Simulation summary

ωB97M-V//r2SCAN+rVV10 predicts that the reaction O-H* + O-Ti(OiPr)3* → (O)2Ti(OiPr)2* + iPrOH (later ligand exchange; following O-H* + Ti(OiPr)4 → O-Ti(OiPr)3* + iPrOH; the grafted Ti is bonded to two O and one OH of the surface) on amorphous Ta2O5 with 4.7 OH per nm² (1.27 nm² cell) (remark: not checked against measurements; one patch of a glass that a learned potential made) has a desorption energy of the gaseous product of 1.88 eV.
rev-vdW-DF2 on r2SCAN+rVV10 geometries predicts that the reaction Ge-O + CH3OH → Ge-OCH3 + H-O of one molecule with one Ge-O bond in amorphous phase of GeO₂ (attack at the Ge of one GeO4 unit, 1.74 Å bond taken as typical, leaving O shared by 2 Ge with a bridging angle of 126°) (remark: barely checked against measurements; a learned potential made the glass; other bonds change too; probably about 0.2 eV too low, to judge by coupled cluster on molecules; the highest of 2 saddles; includes the molecule's move from another atom, where it may react more easily) has an activation barrier (from the molecule's lowest state beside the bond) of 1.37 eV.
HSE06 at r2SCAN's lattice gives the As_Ga–B_Ga pair in cubic GaAs (charge state +2, Cs symmetry) a mean distance from B to 4 As neighbours (for the defect's B, 64-site cell, one k-point) of 2.167 Å.
r2SCAN on HSE06 geometries gives the Lu_Hf–Ti_Hf pair in m-HfO₂ (charge 0, spin 1/2, about C1 symmetry, nucleus: O with 1 Ti at 1.82 Å, 1 Hf at 2.19 Å and 1 Lu at 2.24 Å, 2.58 Å from the atom with the most spin) (remark: in a test radical the isotropic part was over 25% off the all-electron value) an isotropic ¹⁷O hyperfine coupling a of -19.2 MHz and an axial ¹⁷O hyperfine coupling b (A∥ = a + 2b) of -17.5 MHz.
r2SCAN+rVV10 gives the reaction Br* + H* → HBr(g) (recombinative desorption) at two bonded surface atoms (C-Br and C-H) on diamond (110) (H-terminated apart from the reacting site) (surface cell area 1.07 nm²) (remark: the saddle covers only part of the step; the saddle may be that of another motion; the surface rearranged as it relaxed) a Bader charge of the reacting H atom at the transition state of 0.20 e and a Bader charge of the reacting Br atom at the transition state of -0.31 e.
HSE06 on r2SCAN geometries gives an In atom (bonded to 6 O at 2.05 to 2.36 Å) in In-Ga-Zn oxide (amorphous, 2:3:1 metal atomic ratio) (pristine, quenched model 7) (remark: such values missed their lab check, which had only other elements; a learned potential made the glass) a quadrupole coupling C_Q of ¹¹⁵In of 295 MHz.
DD-r2SCAN predicts that the Ca_Ga–Zn_Ga pair in monoclinic Ga₂O₃ (most favourable atomic arrangement for each defect charge) (remark: the pair may not be bound; its two charges lie on unlike sites or axes; not checked against measurements) has a transition level above valence band (-1/-2) of 2.34 eV, a pressure coefficient of the transition level's height above the valence band (-1/-2) of 3 meV/GPa and a pressure coefficient of the transition level's depth below the conduction band (-1/-2) of 42 meV/GPa.
r2SCAN predicts that Si₂N₂O (space group Cmc2₁) (sinoite structure (lattice parameters c < b < a), tension along [010] under uniaxial stress) has a strain energy (at 30% tensile strain) of 646.4 meV/atom, a strain energy (at 31.2% tensile strain) of 688.2 meV/atom, a strain energy (at 31.9% tensile strain) of 708.5 meV/atom and a strain energy (at 32.5% tensile strain) of 729.0 meV/atom.
ωB97M(2) with measured sublimation enthalpies and rev-vdW-DF2's formation energy of the solid gives the reaction Co(EtCp)2(g) + Al(CH3)3(g) → CoAl(s) + 19/9 cyclo[C(CHCH3)CHCHCHCH](g) + 11/18 H2(g) + 20/9 CH4(g) (remark: the same calculation in ωB97M-V missed its lab check) a reaction enthalpy at 298 K of 1.27 eV.
ωB97M-V/SMD//B3LYP-D4 predicts that the second transition state in the aqueous oxidation of the Si-C bond of Si(OSiH3)(OH)2-CH3 (a cluster model of a low-k organosilicate) by H2SO5 (3 further explicit waters, etchant at 1 mol/L, its parts already together, multistep oxidation; at this point: C-O forms, Si-C breaks, O-O breaks and 2 H transfers) (remark: probably too high, as this functional overestimates saddles with a long O-O bond) has a Si-C Wiberg bond order (bond to the leaving group) of 0.53, an intrinsic atomic orbital charge on the central Si of 1.84 e and an intrinsic atomic orbital charge on the leaving C of -0.77 e.
rev-vdW-DF2 gives the decomposition of adsorbed BOC(CF₃)(CHC(CF₃)(O)) to adsorbed hexafluoroacetylacetonate and an adsorbed boron atom on Ir(100) (hfac: hexafluoroacetylacetonate) (remark: not checked against measurements) a reaction energy (each species adsorbed separately) of -0.03 eV.
r2SCAN ΔSCF predicts that an In atom (neighbours O at 2.06, 2.10, 2.14, 2.17 and 2.50 Å; nearest metal In at 3.15 Å; 2.62 Å from the defect) at interstitial H (charge +1; as a hydroxyl; nearest metals Zn at 2.4 Å, In at 2.6 Å, In at 2.7 Å, In at 3.0 Å and In at 3.1 Å) in amorphous In-Zn oxide (In:Zn = 5:1) (remark: not checked against measurements; a learned potential made the glass; without the cell's charged background, about 0.2 eV higher per unit of positive charge) has a core-level In 3d binding-energy shift (relative to its element's mean in the defect-free film) of 0.20 eV.
r2SCAN gives an O atom (bonded to 2 Ga and 1 Zn; 3.38 Å from the defect) at an O vacancy with one H 2.1 Å away (charge -1; as H on metal; the missing O was bonded to 3 Ga; the metals nearest to the vacant site are Ga at 1.5 Å, Ga at 1.7 Å, Ga at 2.5 Å, Ga at 3.5 Å and Zn at 3.5 Å) in amorphous ternary oxide containing gallium and zinc in a mole ratio of 5 to 1 (remark: not checked against measurements; a learned potential made the glass; metals trap two of the electrons; without the cell's charged background, about 0.2 eV higher per unit of positive charge; with the core hole its sign may differ) an initial-state O 1s binding-energy shift (relative to its element's mean in the defect-free film) of 0.21 eV and an initial-state O 1s binding-energy shift (relative to the same atom without the defect) of -0.09 eV.
RPBE on r2SCAN+rVV10 geometries gives a PbTiO₃(001) thin-film capacitor (polar tetragonal P4mm phase) with Co-terminated CoAl(001) electrodes at zero bias (short circuit) (16 cation planes thick, ending in TiO2 below and PbO above, CsCl-type CoAl strained to fit the film, abrupt single-domain model, at the top electrode) (remark: the same calculation in r2SCAN+rVV10 missed its lab check; carriers spilled into the film in r2SCAN+rVV10, so barriers and fields reflect a pinned band edge, not the interface; sensitive to spin; includes any change in the interface's bonding) a change in the electron barrier on polarization switching (pointing away from the electrode minus toward it) of 0.75 eV.
rev-vdW-DF2 predicts that the band of the symmetric Ru-O stretch of O bonded to C and three Ru (mixed with the motion of the slab's own bonds; skeletal bend at Ru bonded to O and 9 Ru; one mode per cell) at the reacting site before the step OMe* → O* + CH3* (earlier: OMe is adsorbed alone) on adsorbate-free Ru(0001) (1.0 nm² supercell) (remark: such values missed their lab check in r2SCAN+rVV10) has a harmonic wavenumber of 328 cm-1.
PBEsol predicts that the band of the umbrella of CH3 bonded to Al (one mode per cell) at the reacting site after the step O-SiMe3* + AlMe2(OiPr) → O-AlMe(OiPr)* + SiMe4 (earlier: SiMe3(NMe2) binds at O-H and loses NMe2 as HNMe2) on α-cristobalite SiO₂(101) surface with 4.9 single silanol groups per nm² (1.6 nm² supercell) (remark: not checked against measurements; the product may have lower forms; rough, from few k-points) has an infrared intensity (per cell, summed over both in-plane directions) of 19 km/mol.
HSE06 on r2SCAN geometries predicts that a Zn atom (bonded to 4 O; 3.49 Å from the defect) at an O vacancy holding one H (charge -1; as H on metal; the missing O was bonded to 2 Ga and 2 Zn; nearest metals Ga at 1.1 Å, Ga at 1.7 Å, Zn at 2.3 Å, Zn at 2.4 Å and Zn at 3.5 Å) in amorphous ternary oxide containing gallium and zinc in a mole ratio of 1 to 1 (remark: such values missed their lab check; a learned potential made the glass; metals trap two of the electrons) has a quadrupole coupling C_Q of ⁶⁷Zn of 20.3 MHz.
r2SCAN predicts that Zn₂SnO₄ (P₄₁₂₂) with 6.25% of the Sn atoms replaced by Hf (7.7×10²⁰ cm⁻³) (periodic charge-neutral doping, pristine r2SCAN lattice constants, SOC not included) (remark: not checked against measurements) has a theoretical band gap of the undoped host of 2.006 eV and a theoretical gap between the doped cell's filled and empty bands (at the sampled k-points) of 2.078 eV.
a mean-field microkinetic model on rev-vdW-DF2 (worse than guessing on published processes) predicts that thermal ALD of RhSi on Si-terminated MnP-type RhSi(011) (axes b < a < c) from [RhCl(CO)2]2, then SiHCl3, then H2 (doses: 10 Pa for 2 s then 100 Pa for 10 s then 100 Pa for 10 s, with 5 s purges) (remark: this model missed its lab check; growth from the precursor alone may be false; the model has no sink for the precursor's carbon, so any that stays limits growth; saturation is unsure, as dense layers rebuild the surface; self-limited growth, off the film's composition) has a net Rh growth per cycle (100 °C) of 0.33 atoms/nm² and a net Si growth per cycle (100 °C) of 0.16 atoms/nm².
HSE06 ΔSCF on r2SCAN+rVV10 geometries gives an N atom (in a molecule with no bond to the surface; bonded to 2 C and Si; accepting an H bond from O) of intact adsorbed trimethyl(pyrrolidino)silane on hydroxylated (0001) surface of α-Al₂O₃ with a bridging OH density of 15.3 nm⁻² (surface coverage 0.73 nm⁻²) (remark: its lab check passed, but had no case like this) a core-level N 1s binding energy (from the vacuum level of the adsorbate-free surface, calibrated to one measured line) of 402.83 eV.
r2SCAN+rVV10 gives B1-phase GaN with Be occupying 12.5% and Ge occupying 12.5% of cation sites (fully relaxed, single Ga₃₆Be₆Ge₆N₄₈ SQS) an effective coordination number of N of 4.9 and a mean bond length of N of 2.019 Å.
HSE06 on r2SCAN geometries predicts that BN in the cubic F-43m structure with 6.25% of the B atoms replaced by Si (5.3×10²¹ cm⁻³) (periodic charge-neutral doping, pristine r2SCAN lattice constants, SOC not included) (remark: not checked against measurements) has a Fermi level above the conduction band edge (undoped host with as many electrons in rigid bands) of 1.160 eV and a density of states at the Fermi level (undoped host with as many electrons in rigid bands) of 7.8e+21 per eV per cm³.
LAK on r2SCAN geometries predicts that an H atom (neighbours Ga at 1.74 Å (which has 3 O), Ga at 1.76 Å (3 O); nearest O at 2.68 and 2.69 Å) at an O vacancy holding one H (charge +1; as H on metal; the missing O was bonded to 1 In and 2 Ga; nearest metals Ga at 1.8 Å, Ga at 1.9 Å, In at 2.4 Å, Ga at 3.2 Å and Ga at 3.5 Å) in In-Ga-Zn oxide (amorphous, 1:4:1 metal atomic ratio) (remark: such values missed their lab check, which had only other elements; a learned potential made the glass) has a quadrupole coupling C_Q of ²H of 0.067 MHz and a field-gradient asymmetry η of 0.39.
optB88-vdW//rev-vdW-DF2 gives CHCHCCHC* decomposition to CHCHCCH* + C* on Mo/Si-terminated MoSi₂ (110) of the tetragonal polymorph (remark: the same calculation in rev-vdW-DF2 missed its lab check) an activation barrier from the adsorbed reactant of 1.35 eV.
r2SCAN gives Ca interstitial at the 30° Shockley partial dislocation in Si (space group Fd-3m) (Burgers vector 1/6⟨112⟩, line along ⟨110⟩, glide plane (111), core structure: glide set, with its core atoms paired along the line, one defect per 15.4 Å of line) a distance from Ca to its nearest atom (at the core, charge +2) of 2.80 Å, a Löwdin charge of Ca (at the core, charge +2) of 1.77 e, a distance of its best site from the core's centre (charge +2) of 0.9 Å and an excess Voronoi volume of its best site in the clean core (charge +2) of 3.1 %.
transition-state theory on RPBE with PBEsol's prefactor predicts that an individual Pt atom on the (111) surface of Rh (remark: the same calculation in r2SCAN+rVV10 missed its lab check on barriers; only a scale, as the barrier is under 3 kT) has a rate per path of hopping in the easiest direction (400 °C) of 7.5e+10 s⁻¹.
PBEsol predicts that a freestanding 4 nm thick membrane with (111) surface orientation, made of Co (space group Fm-3m) (20 atomic layers thick, [1-21] transport direction, T = 300 K) (remark: not checked against measurements; a lower magnetic state may have been missed) has a ballistic conductance per width (Fermi level shifted by -0.2 eV) of 61.0 G₀/nm, a ballistic conductance per width (Fermi level shifted by -0.1 eV) of 63.2 G₀/nm, a ballistic conductance per width (Fermi level shifted by +0.1 eV) of 70.4 G₀/nm and a ballistic conductance per width (Fermi level shifted by +0.2 eV) of 72.3 G₀/nm.
r2SCAN+rVV10 predicts that a short-circuited Pt(111)/wurtzite AlN(0001)/Pt(111) capacitor (8 cation planes thick, fcc Pt strained to fit the film, abrupt single-domain model, with 1/3 N removed for each outermost cation at its top interface, polarized toward the top interface) (remark: not checked against measurements) has a mean out-of-plane polar cation-anion offset in the bulk of 0.59 Å.
PBE0-D3(BJ)//ωB97X-D3(BJ) gives the reactant complex of the gas-phase ligand exchange W(CH3)3Cl3 + Al(CH3)3 → W(CH3)4Cl2 + Al(CH3)2Cl (singlet) (remark: not checked against measurements) an enthalpy at 298 K relative to the separated reactants of -39.3 kJ/mol.
TASK predicts that W on Ga's site near the interface of amorphous HfO2 on amorphous InGa3Zn2O8 (0.9 Å into the amorphous InGa3Zn2O8 from interface 2, at a site bonded to 4 O) (remark: one site in one model; includes a wider rearrangement of the stack; not converged with the cell's size) has an effective correlation energy U (charge +2) of 0.95 eV.
DD-r2SCAN gives Hf on Al's site in rhombohedral LaAlO3 (space group R-3c) (in its lowest form at each charge) (remark: rough, as the host's stress is far from linear; not checked against measurements) a relaxation volume (charge +1, Fermi level at the valence band top) of 16.0 Å³, a relaxation volume (charge +1, Fermi level at the conduction band bottom) of 14.7 Å³, a slope of the formation energy with tensile biaxial strain in the (001) plane (charge +1, Fermi level at the valence band top) of -351 meV/% and a slope of the formation energy with tensile strain under uniaxial stress along [100] (charge +1, Fermi level at the valence band top) of -82 meV/%.
HSE06 gives the Al_Ga–Cd_Ga pair in alpha-GaN (charge 0, spin 1/2, about Cs symmetry, nucleus: N with 3 Ga at 1.94 to 1.95 Å and 1 Cd at 2.26 Å, with the most spin) a principal ¹⁴N hyperfine value (smallest in size) of -6.63 MHz, a principal ¹⁴N hyperfine value (middle in size) of -6.66 MHz, a principal ¹⁴N hyperfine value (largest in size) of 76.7 MHz and a core-polarization part of the isotropic ¹⁴N hyperfine coupling of -28.4 MHz.